Simulation summary

bare Mo(110), inhibitor layer of butanoic acid (bound by nPrCOOH → C4H7O* + O* + ½ H2), 1.54 nm² cell / rev-vdW-DF2//r²SCAN+rVV10 (remark: r2SCAN+rVV10 missed its lab check on layers' densities and losses; the first product reacted further) / ΔE per molecule added, θ = 0 → 0.7 nm⁻² -3.81 eV / ΔE per molecule added, θ = 0.7 → 1.3 nm⁻² -3.77 eV / ΔE per molecule added, θ = 1.3 → 2 nm⁻² -3.71 eV / ΔE per molecule added, θ = 2 → 2.6 nm⁻² -3.34 eV / ΔE per molecule added, θ = 2.6 → 3.3 nm⁻² -2.75 eV / ΔE per molecule added, θ = 3.3 → 3.9 nm⁻² -2.58 eV
substitutional W on Sc sites at the Σ5 (210)[001] STGB in L1₂ Al3Sc, boundary loaded with 0.89 solute atoms per nm² / r²SCAN + Landauer transport (remark: this method missed its lab check on pure metals' clean boundaries; may not be converged) / solute-induced increase in specific grain boundary resistance 0.1 fΩ m² / specific resistance 1.64 fΩ m² / mean reflection coefficient for electrons 48.6 % / conductance per area from the Landauer formula 0.2963 ×10¹⁵ S/m²
amorphous HfO2 with 6.7 OH per nm², reaction Hf(NEtMe)4 → HfC12H32N4(H)* (in which the surface's O-H bond parts, with what it took from the surface in brackets; Hf(NEtMe)4 = tetrakis(ethylmethylamido)hafnium) at a full inhibitor layer of butanethiol (bound by BuSH + OH* → C4H9S* + H2O; 3.3 per nm²), less one molecule per cell,, 1.19 nm² cell, gas at 10 Pa / transition-state theory on r²SCAN+rVV10 (remark: not checked against measurements; from a constrained structure, not a true saddle; one patch of a glass that a learned potential made; the product can fall back, so it assumes a further step that takes 1 s; with estimated vibrations) / log10 of the net turnover frequency in s⁻¹ at 150 °C, neglecting competing reactions -0.1 / log10 of the net turnover frequency in s⁻¹ at 250 °C, neglecting competing reactions -4.0 / log10 of the net turnover frequency in s⁻¹ at 350 °C, neglecting competing reactions -6.6
a-In–Ga–Zn–O with cation ratio In:Ga:Zn = 2:1:1, O atom (bonded to 2 In and 2 Zn; 3.46 Å from the defect) at an O vacancy (charge 0; the missing O was bonded to 4 In; nearest metals In at 1.9 Å, In at 2.2 Å, In at 2.6 Å, In at 2.7 Å and Zn at 3.2 Å) / DFT-r2SCAN (remark: such values missed their lab check; a learned potential made the glass) / NQCC C_Q for ¹⁷O 2.04 MHz / quadrupolar asymmetry 0.37